decomposition of adsorbed TaBr₅ to adsorbed TaBr₄ and adsorbed Br on silicon-terminated TaSi₂(10-12) with 11.8 preadsorbed silicon atoms per square nanometer, A = 1.53 nm² by rev-vdW-DF2 => length of the breaking Ta-Br bond in the transition state 4.03 angstrom, modulus of the imaginary harmonic frequency of the transition structure on a rigid slab 15 cm⁻¹, q_ads(TS), net Bader charge -0.51 e, ZPVE correction to the forward barrier height 0.00 eV